1. LiMg6GaO8 (P4/mmm, #123), +1% uniaxial strain parallel to [110]: PBE lowest optical phonon at the zone centre (negative if imaginary) 127.6 cm⁻¹, mean electronic relative permittivity 3.445, long-wavelength refractive index (mean over directions) 1.856
2. ScInSi2O7 (C2, #5): PBE hole mass (harmonic mean over directions) 2.401 m_e, shear modulus (Hill average) 65.77 GPa, Young's modulus (Hill average) 172.7 GPa
3. Hg4Se3Te (Cm, #8): Stillinger-Weber (force field) (remark: without LO-TO splitting) highest zone-center phonon 211 cm-1
4. ZnO, 2D sheet: PBEsol calculated band gap 0.87 eV
5. B2 IrAl, uniaxial [111] strain of -3%, laterally clamped: MACE-MPA-0 (machine-learned potential) energy relative to the unstrained cell 19.26 meV/atom, uniaxial stress, positive in tension -16.05 GPa
6. MgMnF4 (Cmmm): LDA (VWN) electron effective mass 0.51 m_e
7. CdPb3STe3 (Pmm2, #25): PBE volume 42.3 Å³/atom
8. CdSnGe2O7 (C2), -2.4% biaxial strain in the (001) plane, other dimensions held: r2SCAN electron effective mass 0.29 m_e